At the Boltzmann equation in r²SCAN+U level, Mo$_{7}$La$_{7}$O$_{30}$ (space group R$\bar{3}$, #148) (temperature: 300) (remark: without scattering by spins) shows a mean lattice thermal conductivity in r2SCAN+U at 300 K of 2.20 W/(m K), a lattice thermal conductivity in its worst direction at 300 K by the Boltzmann equation in r2SCAN+U of 2.04 W/(m K) and a ratio of the best direction's lattice thermal conductivity to the worst's at 300 K by the Boltzmann equation in r2SCAN+U of 1.25.
At the Boltzmann equation in r²SCAN+U level, Li3Cu3Mg15Ni16TaO38 (space group R3) (temperature: 300) (remark: without scattering by spins) shows a mean lattice thermal conductivity in r2SCAN+U at 300 K of 5.88 W/(m K), a lattice thermal conductivity in its worst direction at 300 K by the Boltzmann equation in r2SCAN+U of 5.62 W/(m K) and a ratio of the best direction's lattice thermal conductivity to the worst's at 300 K by the Boltzmann equation in r2SCAN+U of 1.14.
According to Boltzmann equation in r²SCAN+U, SnMnSiO$_{6}$ (space group P312, #149) (temperature: 300) (remark: without scattering by spins) has a mean lattice thermal conductivity in r2SCAN+U at 300 K of 33.6 W/(m K), a lattice thermal conductivity in its worst direction at 300 K by the Boltzmann equation in r2SCAN+U of 33.03 W/(m K) and a ratio of the best direction's lattice thermal conductivity to the worst's at 300 K by the Boltzmann equation in r2SCAN+U of 1.03.
According to Boltzmann equation in r²SCAN+U, Pd$_{3}$Cu$_{2}$O$_{5}$ (space group Cccm, #66) (temperature: 300) (remark: without scattering by spins) has a mean lattice thermal conductivity in r2SCAN+U at 300 K of 52.0 W/(m K), a lattice thermal conductivity in its worst direction at 300 K by the Boltzmann equation in r2SCAN+U of 41.34 W/(m K) and a ratio of the best direction's lattice thermal conductivity to the worst's at 300 K by the Boltzmann equation in r2SCAN+U of 1.43.
At the Boltzmann equation in r²SCAN+U level, CrZnTeO$_{6}$ (space group P4$_{2}$nm, #102) (temperature: 300) (remark: without scattering by spins) shows a mean lattice thermal conductivity in r2SCAN+U at 300 K of 8.20 W/(m K), a lattice thermal conductivity in its worst direction at 300 K by the Boltzmann equation in r2SCAN+U of 7.35 W/(m K) and a ratio of the best direction's lattice thermal conductivity to the worst's at 300 K by the Boltzmann equation in r2SCAN+U of 1.18.
According to Boltzmann equation in r²SCAN+U, Mn$_{7}$Co$_{3}$O$_{11}$ (space group P2$_{1}$, #4) (temperature: 300) (remark: without scattering by spins) has a mean lattice thermal conductivity in r2SCAN+U at 300 K of 3.26 W/(m K), a lattice thermal conductivity in its worst direction at 300 K by the Boltzmann equation in r2SCAN+U of 2.76 W/(m K) and a ratio of the best direction's lattice thermal conductivity to the worst's at 300 K by the Boltzmann equation in r2SCAN+U of 1.52.
According to Boltzmann equation in r²SCAN+U, Li3Lu3Mo2O12 (space group Ia-3d) (temperature: 300) has a mean lattice thermal conductivity in r2SCAN+U at 300 K of 1.61 W/(m K), a lattice thermal conductivity in its worst direction at 300 K by the Boltzmann equation in r2SCAN+U of 1.61 W/(m K), a ratio of the best direction's lattice thermal conductivity to the worst's at 300 K by the Boltzmann equation in r2SCAN+U of 1.00, a mean width of the phonons, as a share of their frequency, in r2SCAN+U at 300 K of 7.7 % and a share of the lattice thermal conductivity that is tunnelling between modes at 300 K by the Boltzmann equation in r2SCAN+U of 60.77 %.
At the Boltzmann equation in r²SCAN+U level, V$_{2}$Ti$_{5}$O$_{13}$ (space group P$\bar{1}$, #2) (temperature: 300) (remark: without scattering by spins) shows a mean lattice thermal conductivity in r2SCAN+U at 300 K of 4.69 W/(m K), a lattice thermal conductivity in its worst direction at 300 K by the Boltzmann equation in r2SCAN+U of 3.99 W/(m K) and a ratio of the best direction's lattice thermal conductivity to the worst's at 300 K by the Boltzmann equation in r2SCAN+U of 1.36.
At the Boltzmann equation in r²SCAN+U level, WCrO$_{4}$ (space group Cmmm, #65) (temperature: 300) (remark: without scattering by spins) shows a mean lattice thermal conductivity in r2SCAN+U at 300 K of 40.5 W/(m K), a lattice thermal conductivity in its worst direction at 300 K by the Boltzmann equation in r2SCAN+U of 28.17 W/(m K) and a ratio of the best direction's lattice thermal conductivity to the worst's at 300 K by the Boltzmann equation in r2SCAN+U of 2.25.
At the Boltzmann equation in r²SCAN+U level, VO (vanadium monoxide) (space group P6$_{3}$/mmc, #194) (temperature: 300) (remark: without scattering by spins) shows a mean lattice thermal conductivity in r2SCAN+U at 300 K of 57.7 W/(m K), a lattice thermal conductivity in its worst direction at 300 K by the Boltzmann equation in r2SCAN+U of 56.04 W/(m K) and a ratio of the best direction's lattice thermal conductivity to the worst's at 300 K by the Boltzmann equation in r2SCAN+U of 1.09.
At the Boltzmann equation in r²SCAN+U level, NiCu$_{2}$GeO$_{4}$ (space group P2/m, #10) (temperature: 300) (remark: without scattering by spins) shows a mean lattice thermal conductivity in r2SCAN+U at 300 K of 25.6 W/(m K), a lattice thermal conductivity in its worst direction at 300 K by the Boltzmann equation in r2SCAN+U of 16.87 W/(m K) and a ratio of the best direction's lattice thermal conductivity to the worst's at 300 K by the Boltzmann equation in r2SCAN+U of 2.38.
At the Boltzmann equation in r²SCAN+U level, MoHf$_{2}$O$_{6}$ (space group Pbcn, #60) (temperature: 300) (remark: without scattering by spins) shows a mean lattice thermal conductivity in r2SCAN+U at 300 K of 7.91 W/(m K), a lattice thermal conductivity in its worst direction at 300 K by the Boltzmann equation in r2SCAN+U of 6.92 W/(m K) and a ratio of the best direction's lattice thermal conductivity to the worst's at 300 K by the Boltzmann equation in r2SCAN+U of 1.32.
At the Boltzmann equation in r²SCAN+U level, AlBe$_{2}$CuO$_{4}$ (space group P$\bar{3}$m1, #164) (temperature: 300) shows a mean lattice thermal conductivity in r2SCAN+U at 300 K of 84.9 W/(m K), a lattice thermal conductivity in its worst direction at 300 K by the Boltzmann equation in r2SCAN+U of 51.14 W/(m K), a ratio of the best direction's lattice thermal conductivity to the worst's at 300 K by the Boltzmann equation in r2SCAN+U of 1.99, a mean width of the phonons, as a share of their frequency, at 300 K by the Boltzmann equation in r2SCAN+U of 0.56 % and a share of the lattice thermal conductivity that is tunnelling between modes at 300 K by the Boltzmann equation in r2SCAN+U of 0.38 %.
According to Boltzmann equation in r²SCAN+U, Ba6Ni5O15 (space group R32) (temperature: 300) (remark: without scattering by spins) has a mean lattice thermal conductivity in r2SCAN+U at 300 K of 2.15 W/(m K), a lattice thermal conductivity in its worst direction at 300 K by the Boltzmann equation in r2SCAN+U of 1.93 W/(m K) and a ratio of the best direction's lattice thermal conductivity to the worst's at 300 K by the Boltzmann equation in r2SCAN+U of 1.33.
At the Boltzmann equation in r²SCAN+U level, V$_{2}$SiO$_{4}$ (space group Fd$\bar{3}$m, #227) (temperature: 300) (remark: without scattering by spins) shows a mean lattice thermal conductivity in r2SCAN+U at 300 K of 35.9 W/(m K), a lattice thermal conductivity in its worst direction at 300 K by the Boltzmann equation in r2SCAN+U of 35.87 W/(m K) and a ratio of the best direction's lattice thermal conductivity to the worst's at 300 K by the Boltzmann equation in r2SCAN+U of 1.00.
According to Boltzmann equation in r²SCAN+U, Ta$_{3}$TiCu$_{3}$O$_{11}$ (space group C2, #5) (temperature: 300) has a mean lattice thermal conductivity in r2SCAN+U at 300 K of 1.88 W/(m K), a mean width of the phonons, as a share of their frequency, in r2SCAN+U at 300 K of 3.8 % and a share of the lattice thermal conductivity that is tunnelling between modes at 300 K by the Boltzmann equation in r2SCAN+U of 40.84 %.
According to Boltzmann equation in r²SCAN+U, Rh$_{2}$PtNiO$_{6}$ (space group R3, #146) (temperature: 300) (remark: without scattering by spins) has a mean lattice thermal conductivity in r2SCAN+U at 300 K of 37.1 W/(m K), a lattice thermal conductivity in its worst direction at 300 K by the Boltzmann equation in r2SCAN+U of 36.12 W/(m K) and a ratio of the best direction's lattice thermal conductivity to the worst's at 300 K by the Boltzmann equation in r2SCAN+U of 1.04.
At the Boltzmann equation in r²SCAN+U level, delafossite RhCuO$_{2}$ (space group R$\bar{3}$m, #166) (temperature: 300) shows a mean lattice thermal conductivity in r2SCAN+U at 300 K of 70.5 W/(m K), a lattice thermal conductivity in its worst direction at 300 K by the Boltzmann equation in r2SCAN+U of 64.94 W/(m K), a ratio of the best direction's lattice thermal conductivity to the worst's at 300 K by the Boltzmann equation in r2SCAN+U of 1.13, a mean width of the phonons, as a share of their frequency, at 300 K by the Boltzmann equation in r2SCAN+U of 0.64 % and a share of the lattice thermal conductivity that is tunnelling between modes at 300 K by the Boltzmann equation in r2SCAN+U of 0.10 %.
At the Boltzmann equation in r²SCAN+U level, CuZn4O5 (space group I-4) (temperature: 300) (remark: without scattering by spins) shows a mean lattice thermal conductivity in r2SCAN+U at 300 K of 5.50 W/(m K), a lattice thermal conductivity in its worst direction at 300 K by the Boltzmann equation in r2SCAN+U of 5.38 W/(m K) and a ratio of the best direction's lattice thermal conductivity to the worst's at 300 K by the Boltzmann equation in r2SCAN+U of 1.08.
According to Boltzmann equation in r²SCAN+U, Ca2CuTeO6 (space group P-1) (temperature: 300) (remark: without scattering by spins) has a mean lattice thermal conductivity in r2SCAN+U at 300 K of 3.54 W/(m K), a lattice thermal conductivity in its worst direction at 300 K by the Boltzmann equation in r2SCAN+U of 2.37 W/(m K) and a ratio of the best direction's lattice thermal conductivity to the worst's at 300 K by the Boltzmann equation in r2SCAN+U of 1.81.
According to Boltzmann equation in r²SCAN+U, Ni$_{3}$Zn$_{2}$O$_{8}$ (space group P4$_{3}$32, #212) (temperature: 300) has a mean lattice thermal conductivity in r2SCAN+U at 300 K of 10.0 W/(m K), a lattice thermal conductivity in its worst direction at 300 K by the Boltzmann equation in r2SCAN+U of 10.02 W/(m K), a ratio of the best direction's lattice thermal conductivity to the worst's at 300 K by the Boltzmann equation in r2SCAN+U of 1.00, a mean width of the phonons, as a share of their frequency, at 300 K by the Boltzmann equation in r2SCAN+U of 0.95 % and a share of the lattice thermal conductivity that is tunnelling between modes at 300 K by the Boltzmann equation in r2SCAN+U of 4.80 %.
At the Boltzmann equation in r²SCAN+U level, CoBeCuO$_{3}$ (space group R3m, #160) (temperature: 300) shows a mean lattice thermal conductivity in r2SCAN+U at 300 K of 100.4 W/(m K), a lattice thermal conductivity in its worst direction at 300 K by the Boltzmann equation in r2SCAN+U of 68.22 W/(m K), a ratio of the best direction's lattice thermal conductivity to the worst's at 300 K by the Boltzmann equation in r2SCAN+U of 1.71, a mean width of the phonons, as a share of their frequency, at 300 K by the Boltzmann equation in r2SCAN+U of 0.96 % and a share of the lattice thermal conductivity that is tunnelling between modes at 300 K by the Boltzmann equation in r2SCAN+U of 0.07 %.
According to Boltzmann equation in r²SCAN+U, NiSiB$_{2}$O$_{6}$ (space group R$\bar{3}$, #148) (temperature: 300) (remark: without scattering by spins) has a mean lattice thermal conductivity in r2SCAN+U at 300 K of 23.4 W/(m K), a lattice thermal conductivity in its worst direction at 300 K by the Boltzmann equation in r2SCAN+U of 18.73 W/(m K) and a ratio of the best direction's lattice thermal conductivity to the worst's at 300 K by the Boltzmann equation in r2SCAN+U of 1.37.
At the Boltzmann equation in r²SCAN+U level, TiPtBa$_{2}$O$_{6}$ (space group Fm$\bar{3}$m, #225) (temperature: 300) shows a mean lattice thermal conductivity in r2SCAN+U at 300 K of 7.30 W/(m K), a lattice thermal conductivity in its worst direction at 300 K by the Boltzmann equation in r2SCAN+U of 7.34 W/(m K), a ratio of the best direction's lattice thermal conductivity to the worst's at 300 K by the Boltzmann equation in r2SCAN+U of 1.00, a mean width of the phonons, as a share of their frequency, at 300 K by the Boltzmann equation in r2SCAN+U of 2.09 % and a share of the lattice thermal conductivity that is tunnelling between modes at 300 K by the Boltzmann equation in r2SCAN+U of 5.31 %.
At the Boltzmann equation in r²SCAN+U level, Mg16Ni21O40 (space group C2/m) (temperature: 300) (remark: without scattering by spins) shows a mean lattice thermal conductivity in r2SCAN+U at 300 K of 12.01 W/(m K).